Calculated properties

Compound	Space group	Functional	Result
La5Co2Ag	I4/mcm	r2SCAN meta-GGA	electrons per atom (filled shells, La 5d) 2.3; band centre from the Fermi level (filled shells, La 5d) -1.52 eV; electrons per atom (filled shells, La 4f) 0.2; band centre from the Fermi level (filled shells, La 4f) -1.12 eV; electrons per atom (filled shells, Co 3d) 7.8; band centre from the Fermi level (filled shells, Co 3d) -1.71 eV
Y2LaCaAs4	P2/m	r2SCAN+rVV10	electrons per atom (filled shells, La 5d) 2.0; electrons per atom (filled shells, La 4f) 0.2; band centre from the Fermi level (filled shells, La 4f) -0.87 eV; electrons per atom (filled shells, Y 4d) 1.9; electrons per atom (filled shells, As 4s) 1.6; band centre from the Fermi level (filled shells, As 4s) -9.42 eV
HTeSe2	C2/m	r2SCAN+rVV10	electrons per atom (filled shells, H 1s) 0.6; band centre from the Fermi level (filled shells, H 1s) -5.64 eV; electrons per atom (filled shells, Te 5s) 1.9; band centre from the Fermi level (filled shells, Te 5s) -11.84 eV; electrons per atom (filled shells, Te 5p) 3.5; band centre from the Fermi level (filled shells, Te 5p) -4.25 eV
IrCuGa4	I41/amd	r2SCAN meta-GGA	electrons per atom (filled shells, Ir 5d) 8.1; band centre from the Fermi level (filled shells, Ir 5d) -2.96 eV; electrons per atom (filled shells, Cu 3d) 9.7; band centre from the Fermi level (filled shells, Cu 3d) -3.84 eV; electrons per atom (filled shells, Ga 4s) 1.1; band centre from the Fermi level (filled shells, Ga 4s) -6.67 eV
PtNi3Ag3O8	C2/m	r2SCAN+U	electrons per atom (filled shells, O 2p) 5.0; band centre from the Fermi level (filled shells, O 2p) -3.92 eV
Np2N	P-3m1	r2SCAN meta-GGA	electrons per atom (filled shells, Np 6d) 1.9; band centre from the Fermi level (filled shells, Np 6d) -3.59 eV; electrons per atom (filled shells, Np 5f) 4.4; band centre from the Fermi level (filled shells, Np 5f) -1.43 eV; electrons per atom (filled shells, N 2p) 3.7; band centre from the Fermi level (filled shells, N 2p) -4.12 eV
Cu4Au3In	Pmma	r2SCAN meta-GGA	electrons per atom (filled shells, Cu 3d) 9.8; band centre from the Fermi level (filled shells, Cu 3d) -2.79 eV; electrons per atom (filled shells, Au 5d) 9.7; band centre from the Fermi level (filled shells, Au 5d) -4.96 eV; electrons per atom (filled shells, In 5s) 1.4; band centre from the Fermi level (filled shells, In 5s) -6.42 eV
ZnGeF6	R-3	r2SCAN meta-GGA	electrons per atom (filled shells, F 2p) 5.6; band centre from the valence band top (filled shells, F 2p) -2.11 eV